Simulation summary

r2SCAN meta-GGA run on ScHfCo₂ (space group P4/mmm) finished: Sc-site μ_spin magnitude (incl. SOC) = 0.30 Bohr magnetons, Hf-site μ_spin magnitude (incl. SOC) = 0.25 Bohr magnetons, Co-site μ_spin magnitude (incl. SOC) = 1.23 Bohr magnetons, total spin mag. moment incl. SO coupling = 1.14 μB per formula unit
r2SCAN meta-GGA run on HfTiV4 (space group F-43m) finished: orbital-resolved DOS at E_F for Hf 5d (eV⁻¹ per Hf atom) = 1.02, orbital-resolved DOS at E_F for Ti 3d (eV⁻¹ per Ti atom) = 2.01, orbital-resolved DOS at E_F for V 3d (eV⁻¹ per V atom) = 0.94